We ran DFT-HSE06 on Sn2TaNbO7 (Cm) (remark: doubtful: it includes the strain energy of another functional's geometry) and found that its energy of mixing from Sn2Nb2O7 and Sn2Ta2O7 in the C2/m structure is 0.211 meV/atom.